Computed values

1. ZnSc₃N (space group Imma): r2SCAN meta-GGA density 4.25 g/cm³, energy above competing phases -54 meV/atom, cohesive energy 4.78 eV/atom, states at Fermi level 0.11 per eV per atom
2. BeAl2SiN4 (space group I-4): r2SCAN+rVV10 net moment 0.00 μB per atom